Computed values

compound	case	theory	remark	base-10 logarithm of the TiN(100)-to-SiO2 uptake rate ratio at 250 °C	base-10 logarithm of the TiN(100)-to-SiO2 uptake rate ratio at 400 °C
bare TiN(100) versus amorphous SiO2 with 4.1 OH per nm²	initial uptake of MoCl5 after the inhibitor butyl(dimethylamino)dimethylsilane (100 Pa; a layer with a one-molecule gap in each cell wherever it stays), gas-phase precursor at a pressure of 10 Pa	transition-state theory on rev-vdW-DF2//r2SCAN+rVV10 (no better than guessing on published processes)	this method missed its lab check on sticking probabilities; first steps on ideal surfaces, not a film's selectivity; one patch of a glass that a learned potential made; the slab has a lower form; this approach missed its lab check on selectivity; uptake on SiO2 is rough; uptake on TiN(100) may be too high	5.9	5.7